{"formula": "Al₆BP₇", "sg": "R3m", "case": "neutral V_Al defect (site 5 of 6), 56-atom cell", "xc": "r2SCAN", "remark": "doubtful: the moment doesn't fit the electron count, so bands are partly filled on this k-mesh", "net spin magnetization integrated over the cell [μ_B]": 1.222, "maximum site-projected spin moment [μ_B]": 0.389}
{"formula": "MoTa₃S₆Se₂", "sg": "Imm2", "case": "N_S defect (site 2 of 3), 1 in 12", "xc": "LDA", "density of states within about 0.4 eV of the Fermi energy [states/eV per atom]": 0.479}
{"formula": "BiAsS₃(010) surface", "sg": "Pnma", "case": "5.7 Å film", "xc": "r2SCAN", "CBM depth below vacuum [eV]": 4.44}
{"formula": "BaRhIrSn2", "sg": "P4/nmm", "case": "(100) surface, 9.2 Å film", "xc": "vdW-DF-cx", "electron work function [eV]": 3.29}
{"formula": "Zr5Sn3P", "sg": "P63/mcm", "case": "Bi substituting for P, 1 in 4", "xc": "HISS", "density of states within about 0.4 eV of the Fermi energy [states/eV per atom]": 0.374}
{"formula": "SnHgTl₂Te₄(100) surface", "sg": "I4̄2m", "case": "12.6 Å film", "xc": "HISS+SOC", "ionization potential (IP) [eV]": 5.71}
{"formula": "Sn₂Ge₃SeTe₄", "sg": "R3m", "xc": "PET-OMAD-S (machine-learned potential)", "atomic volume [Å^3/atom]": 27.0}
{"formula": "Sn", "sg": "P63/mmc", "case": "(0001) surface, 22.7 Å film, hydrogen-capped", "xc": "r2SCAN+D3(BJ)", "remark": "doubtful", "electron work function [eV]": 4.48}
{"formula": "orthorhombic copper metagermanate", "sg": "Pmma", "case": "ultrathin sheet, 2 layers", "xc": "CHGNet 0.3.0+D3(BJ) (machine-learned potential)", "remark": "not the ground state", "cleaving energy [J m-2]": 0.71}
{"formula": "TiZrGe₄O₁₂", "sg": "C2", "case": "neutral Liᵢ defect, 36-atom cell, from the pure elements", "xc": "SCAN+rVV10", "remark": "doubtful: it includes the strain energy of another functional's geometry", "defect formation enthalpy ΔHf [eV]": -1.85}
{"formula": "Mo₃Cr₃Ge₂", "sg": "R32", "xc": "r2SCAN", "atomic volume [Å^3/atom]": 13.5}
{"formula": "Pd5Au", "sg": "C2/m", "case": "(010) surface, 16.6 Å film", "xc": "r2SCAN", "average nearest-neighbor distance ⟨dNN⟩ [Å]": 2.742, "slab thickness between the outermost nuclei [Å]": 15.15, "shortest interatomic distance [Å]": 2.704}
{"formula": "WTiZr₃Si₃", "sg": "P6̄c2", "case": "neutral Zrᵢ defect, 32-atom cell", "xc": "OFR2", "density of states within about 0.4 eV of the Fermi energy [states/eV per atom]": 0.569}
{"formula": "CaSr₃Ba₂O₆", "sg": "C2", "xc": "HSE06", "remark": "doubtful: two programs disagree under PBEsol", "calculated bandgap energy [eV]": 4.22}
{"formula": "Hg4Mg8TeS7Se4", "sg": "P3m1", "xc": "r2SCAN", "remark": "doubtful: it includes the strain energy of another functional's geometry", "mixing enthalpy with respect to P3m1 HgMg₂S₂Se and P3m1 HgMg₂Te₂Se [meV/atom]": 1.997}
{"formula": "AlCuGe(110) surface", "sg": "F4̄3m", "case": "6.1 Å film", "xc": "LDA", "remark": "doubtful: it includes the strain energy of another functional's geometry", "surface energy σ [J m-2]": 1.24}
{"formula": "AlZnTi₂(110) surface", "sg": "P4/mmm", "case": "3.9 Å film", "xc": "r2SCAN", "electron work function [eV]": 3.80}
{"formula": "AlInAsSb(112̄0) surface", "sg": "R3m", "case": "10.8 Å film", "xc": "PBEsol", "ionization potential (IP) [eV]": 4.82}
{"formula": "ZnV₂N", "sg": "R3̄m", "case": "neutral vanadium-on-Zn antisite, 28-atom cell", "xc": "LDA", "density of states within about 0.4 eV of the Fermi energy [states/eV per atom]": 0.642}
{"formula": "InSnSb", "sg": "P3m1", "xc": "r2SCAN", "calculated bandgap energy [eV]": 0.00}
{"formula": "VIn₂O₅", "sg": "Cmcm", "xc": "HSE06", "calculated bandgap energy [eV]": 2.53}
{"formula": "SnSrF₆(001) surface", "sg": "Fm3̄m", "case": "17.5 Å film", "xc": "HISS+SOC", "ionization potential (IP) [eV]": 11.66}
{"formula": "Nb₂TaC₃(100) surface", "sg": "P4/nmm", "case": "4.7 Å film", "xc": "r2SCAN+SOC", "density of states within about 0.2 eV of the Fermi energy [states/eV per atom]": 0.561}
{"formula": "Mg2CuInSe4", "sg": "Cm", "case": "neutral In vacancy, 32-atom cell", "xc": "r2SCAN", "remark": "doubtful: the moment doesn't fit the electron count, so bands are partly filled on this k-mesh", "calculated widest gap in the density of states around EF [eV]": 0.593, "calculated ε(lowest unoccupied) − ε(highest occupied) [eV]": 0.000}
{"formula": "Al₅V(101̄0) surface", "sg": "P6₃22", "case": "4.2 Å film", "xc": "HSE06", "remark": "doubtful", "spin polarization P close to the Fermi level [%]": -10.12}
{"formula": "SnHgAg₂S₄", "sg": "Pmn2₁", "case": "Bi_Sn defect, 1 in 4", "xc": "PBEsol", "substitution energy E_sub [eV]": 1.33}
{"formula": "ScAsS4", "sg": "I-4", "xc": "r2SCAN", "atomic volume [Å^3/atom]": 26.2}
{"formula": "NbZr₅C₆(010) surface", "sg": "C2/m", "case": "9.8 Å film", "xc": "r2SCAN", "electron work function [eV]": 2.95}
{"formula": "Hg₄MgCa₃As₄", "sg": "P1", "xc": "HSE06", "atomic volume [Å^3/atom]": 25.5}
{"formula": "lithium niobate-type zinc metagermanate", "case": "Re_Ge defect, 1 in 8", "xc": "PBEsol", "substitution energy E_sub [eV]": 1.91}
{"formula": "FeZnPO₅", "sg": "P1̄", "case": "neutral V_Fe defect (site 1 of 2), 32-atom cell", "xc": "vdW-DF-cx", "net spin magnetization integrated over the cell [μ_B]": 4, "maximum site-projected spin moment [μ_B]": 3.148}
{"formula": "Al₇Ag₄(001) surface", "sg": "C2/m", "case": "19.7 Å film", "xc": "EAM (force field)", "surface energy σ [J m-2]": 1.13}